DFT results

compound; case; method; remark; reactant complex energy with respect to the isolated molecule and the empty glass [eV]
a-SiC:H with 42 at.% H (modeled as Si40C44H60); reaction Si-CH3 + HBr → Si-Br + CH4 of one molecule with one Si-CH3 bond, at one 1.89 Å bond picked for a low product, with the attacked Si bonded to 4 C, and the leaving C to 3 H and 1 Si at angles of 104°, 109° and 122° to the bond; rev-vdW-DF2 on r2SCAN+rVV10 geometries; "not checked against measurements; the glass is a bond-switching model"; -0.27